First-principles data

formula	space group	case	theory	result
PdSe2Sn	R-3m	(11-20) surface, 5.9 Å film	hybrid DFT (HSE06)	work function 4.72 eV
FeSc5	C2/m	(110) surface, 12.2 Å film	DFT-PBEsol	work function 2.89 eV
HgSb4Sn2Zn	I-4	-	PET-OMat-S (machine-learned potential)	bulk modulus 36 GPa
Au2Pd8Te	C2/m	(110) surface, 3.9 Å film	hybrid DFT (HSE06)	density of electronic states g(E) within roughly 0.2 eV on either side of the Fermi level 0.519 states/eV per atom
B2Co2Hf	I4/mmm	C incorporated on the B sublattice, 1 in 10	r²SCAN+SOC	density of electronic states g(E) within roughly 0.4 eV on either side of the Fermi level 0.385 states/eV per atom
Al3Ta5	Fmmm	Hf incorporated on the Ta sublattice (14-fold site), 1 in 20	hybrid DFT (HSE06)	density of electronic states g(E) within roughly 0.4 eV on either side of the Fermi level 0.390 states/eV per atom
Au4GaSc2Zn	R-3m	(11-20) surface, 11.5 Å film	HISS	calculated E_gap 0.00 eV
alpha-Sn	Fd-3m	Pb substituting for Sn, 1 in 32	LDA+SOC	density of electronic states g(E) within roughly 0.4 eV on either side of the Fermi level 0.106 states/eV per atom